hydroxylated wurtzite ZnO(10-10) (OH_t 3.0 nm⁻², OH_br 3.0 nm⁻², H2O 3.0 nm⁻²), surface O atom (bonded to 2 H; accepting an H bond from O, donating an H bond to O, donating an H bond to S; 0.7 Å above the adsorbate-free surface's top heavy atom) beside reacted EtSH (split into C2H5S (on Zn) and H2O (with OH from the slab, with no bond to the surface)), areal coverage of 0.75 per square nanometer
functional: r2SCAN on r2SCAN+rVV10 geometries
remark: other products may be lower
Bader charge on O in the ground state: -1.31 e
Bader charge on core-ionised O, counting the hole's positive charge: -0.81 e

bare α-Al2O3(0001), band of the rock of CH3 bonded to N (the 2nd highest in wavenumber of 4 such; one mode per cell) at the reacting site after the step SiMe2(NMe2)2 → SiMe2(NMe2)* + NMe2*, 1.4 nm² cell
functional: PBEsol
remark: not checked against measurements; other bonds also changed, which the equation doesn't show; the product may have lower forms; rough, from few k-points
infrared intensity per cell, sum of the two in-plane polarizations: 9.2 km/mol

amorphous indium zinc oxide with an atomic In:Zn ratio of 1:3, O atom (bonded to 1 In and 3 Zn; 3.04 Å from the defect) at an O vacancy with one H 3.0 Å away (charge -1; as H on metal; the missing O was bonded to 1 In and 3 Zn; the metals nearest to the vacant site are Zn at 1.4 Å, Zn at 1.5 Å, In at 2.1 Å, Zn at 2.5 Å and Zn at 3.2 Å)
functional: HSE06 on r2SCAN geometries
remark: such values missed their lab check; a learned potential made the glass; it may ionize in a larger cell; metals trap two of the electrons, and in HSE06 such forms are almost never as stable as charge +1
¹⁷O quadrupolar coupling constant C_Q: 4.46 MHz

gaseous InMe2(SiH3), name: dimethyl(silyl)indium
functional: binary-encounter-Bethe (BEB) theory on Hartree-Fock orbitals with an ωB97M-V threshold
remark: this method missed its lab check
peak electron-impact TICS: 14.7 Å²